According to r2SCAN+U, Co₇Te₄O₁₂Br₆ [#15] has a stiffness coefficient c46 of -7.2 GPa.